Computed values

| formula | space group | functional | result |
|---|---|---|---|
| orthorhombic Mn2Si | #62 | r²SCAN | average partial charge on manganese by Bader partitioning 0.29 e; average partial charge on silicon by Bader partitioning -0.58 e |
| rhombohedral Na4AgAt5 | #166 | r2SCAN+rVV10 | average partial charge on sodium by Bader partitioning 0.86 e; average partial charge on silver by Bader partitioning 0.34 e; average partial charge on astatine by Bader partitioning -0.75 e |
| monoclinic Cs2PdH4F10 | #14 | r²SCAN | average partial charge on cesium by Bader partitioning 0.96 e; average partial charge on palladium by Bader partitioning 1.90 e; average partial charge on hydrogen by Bader partitioning 0.75 e; average partial charge on fluorine by Bader partitioning -0.68 e |
| monoclinic RbFeCl3 | #15 | r2SCAN+U | average partial charge on rubidium by Bader partitioning 0.89 e; average partial charge on iron by Bader partitioning 1.35 e; average partial charge on chlorine by Bader partitioning -0.75 e |
| TiNb14Cr | Cmmm | r²SCAN | average partial charge on titanium by Bader partitioning 0.88 e; average partial charge on niobium by Bader partitioning -0.04 e; average partial charge on chromium by Bader partitioning -0.33 e |
| monoclinic BaV2SiO8 | #12 | r²SCAN | average partial charge on barium by Bader partitioning 1.70 e; average partial charge on vanadium by Bader partitioning 2.28 e; average partial charge on silicon by Bader partitioning 3.35 e; average partial charge on oxygen by Bader partitioning -1.20 e |
| tetragonal CsGaH4 | #137 | r²SCAN | average partial charge on cesium by Bader partitioning 0.85 e; average partial charge on gallium by Bader partitioning 1.03 e; average partial charge on hydrogen by Bader partitioning -0.47 e |
| monoclinic LaHfZrN3 | #11 | r²SCAN | average partial charge on lanthanum by Bader partitioning 1.59 e; average partial charge on hafnium by Bader partitioning 1.96 e; average partial charge on zirconium by Bader partitioning 2.00 e; average partial charge on nitrogen by Bader partitioning -1.85 e |